DFT results

[transition-state theory on optB88-vdW//r2SCAN+rVV10] bare Mo(110), MoCl5 adsorbed on a full inhibitor layer of 2,2,6,6-tetramethyl-3,5-heptanedione (enol) (bound by Hthd → C11H19O2* + ½ H2; 1.3 per nm²), 1.54 nm² cell, gas at 10 Pa (remark: not checked against measurements; its electronic state is in doubt; with estimated vibrations): log10 of the equilibrium fractional coverage by the intact molecule, ignoring reactions (400 °C) = 0.0
[transition-state theory on rev-vdW-DF2//r2SCAN+rVV10] amorphous TiO2 with 4.1 OH/nm², TiCl4 adsorbed on a full inhibitor layer of aniline (bound by aniline + OH* → C6H6N* + H2O; 2.7 per nm²), supercell area 1.46 nm², p_gas = 10 Pa (remark: not checked against measurements; one patch of a glass that a learned potential made; with estimated vibrations): log10 of the equilibrium fractional coverage by the intact molecule, ignoring reactions (250 °C) = 0.0